According to DFT (r2SCAN), SrBi6O4(PO4)4 (P-1) has an incompressibility of 68 GPa.
At the DFT (r2SCAN) level, Ta4NiP (I422) shows an incompressibility of 242 GPa.
At the DFT (r2SCAN) level, BaAl2TeO6 (C2/c) shows an incompressibility of 66 GPa.
At the r2SCAN+rVV10 level, CdBe4Te5 (I-4m2) shows an incompressibility of 57 GPa.
According to DFT (r2SCAN), La2IrPdAu (P4/nmm) has an incompressibility of 88 GPa.
At the r2SCAN+U level, Co3Ti(PO4)4 (Pm) shows an incompressibility of 64 GPa.
At the DFT (r2SCAN) level, BaInF5 (P2_1/c) shows an incompressibility of 47 GPa.
At the DFT (r2SCAN) level, Y3RhC4 (Immm) shows an incompressibility of 155 GPa.
At the DFT (r2SCAN) level, TiPt12Sn3 (P4/mmm) shows an incompressibility of 228 GPa.
At the DFT (r2SCAN) level, Mn2O2Se (I4/mmm) shows an incompressibility of 114 GPa.
At the r2SCAN+rVV10 level, AuSnPSe3 (P-1) shows an incompressibility of 19 GPa.
According to DFT (r2SCAN), Ru5ZnSi4 (P4/mmm) has an incompressibility of 246 GPa.
According to r2SCAN+rVV10, AuSn2SeS3 (R-3m) has an incompressibility of 48 GPa.
According to r2SCAN+rVV10, NbSbSe4 (C2/m) has an incompressibility of 34 GPa.
At the DFT (r2SCAN) level, VW6Cr (Cmmm) shows an incompressibility of 298 GPa.
According to r2SCAN+rVV10, AgAsP2Se6 (R-3) has an incompressibility of 26 GPa.